Simulation summary

We ran rev-vdW-DF2 on V2TeSe6 (No. 12) and found that its formation energy is -0.43 eV/atom.